Computed values

Compound, Symmetry, Method, C44 [GPa], Poisson's ratio from the Hill-averaged bulk and shear moduli, Polycrystalline longitudinal sound velocity [km/s], Polycrystalline shear wave velocity [km/s], Debye temperature from elastic wave velocities [K]
tetragonal ordered EuS0.5Te0.5, "P4/mmm, No. 123", MACE-MPA-0 (machine-learned potential), 19.24, 0.237, 3.504, 2.058, 217.4